Calculated properties

Task: estimate the DFT-PBEsol result for cubic Ag3Zn [No. 221].
Answer: mean density of states in a window of roughly ±0.2 eV centred on EF 0.269 states/eV per atom and average Fermi velocity 12.32 10⁵ m/s

Q: What does r2SCAN+D3(BJ) give for tetragonal AuCs2I6P [No. 123] (remark: doubtful: the k-mesh, or the interpolation on it, may be too coarse)?
A: The mean density of states in a window of roughly ±0.2 eV centred on EF is 0.155 states/eV per atom.

Task: estimate the DFT-PBEsol result for orthorhombic AuPb4 [No. 68] (under +1.5% shear between [100] and [001]).
Answer: mean density of states in a window of roughly ±0.2 eV centred on EF 0.500 states/eV per atom and shear stress τ 0.209 GPa

Task: estimate the DFT-r2SCAN result for Hg4SnSeTe4 [R3m] (on the lattice of Pb4SnSeTe4) (remark: doubtful).
Answer: mean density of states in a window of roughly ±0.2 eV centred on EF 0.350 states/eV per atom

Task: estimate the DFT-PBE result for Ag2AuNbO4 [P-6m2] (on the lattice of Na2AuNbO4) (remark: doubtful: the k-mesh, or the interpolation on it, may be too coarse).
Answer: mean density of states in a window of roughly ±0.2 eV centred on EF 0.166 states/eV per atom

Task: estimate the LAK result for monoclinic C3GePb3Sn [No. 6] (-1% (100) biaxial strain).
Answer: mean density of states in a window of roughly ±0.2 eV centred on EF 0.154 states/eV per atom

Q: What does DFT-PBEsol give for orthorhombic AsPZn3 [No. 67]?
A: The mean density of states in a window of roughly ±0.2 eV centred on EF is 0.194 states/eV per atom.

Q: What does DFT-PBEsol give for hexagonal CoCu [No. 187] (+0.8% axial strain in the [11-20] direction)?
A: The mean density of states in a window of roughly ±0.2 eV centred on EF is 1.038 states/eV per atom, the average Fermi velocity is 3.127 10⁵ m/s, the spin polarization ratio near the Fermi energy is -67.86 %, the largest local spin magnetic moment μ_spin is 1.694 μB and the elastic strain energy is 0.245 meV atom⁻¹.

Task: estimate the LDA (VWN) result for tetragonal HfN2Nb [No. 123].
Answer: mean density of states in a window of roughly ±0.2 eV centred on EF 0.417 states/eV per atom and average Fermi velocity 8.849 10⁵ m/s

Q: What does DFT-r2SCAN give for Fe2MnNiB4 [Pm]?
A: The mean density of states in a window of roughly ±0.2 eV centred on EF is 0.298 states/eV per atom, the spin polarization ratio near the Fermi energy is -19.62 % and the largest local spin magnetic moment μ_spin is 1.992 μB.

Task: estimate the DFT-PBE result for orthorhombic ordered Ta0.5Nb0.5P [No. 25] (+2% axial strain in the [010] direction) (remark: doubtful).
Answer: mean density of states in a window of roughly ±0.2 eV centred on EF 0.106 states/eV per atom

Q: What does DFT-PBEsol give for orthorhombic Cd3S4Sn [No. 65] (cell parameters taken from SnGe3S4)?
A: The mean density of states in a window of roughly ±0.2 eV centred on EF is 0.144 states/eV per atom.